Compound & Space group & Theory & Result \\
\hline
Mn3Co4Ga & I4/mmm & DFT (r2SCAN) & lowest plasmon 15.89 eV; width of hyperbolic range 0.00 eV \\
monoclinic MoS2Cl3 & #14 & r2SCAN+U+rVV10 & mean Bader charge (Mo) 1.77 e; mean Bader charge (S) -0.10 e; mean Bader charge (Cl) -0.52 e \\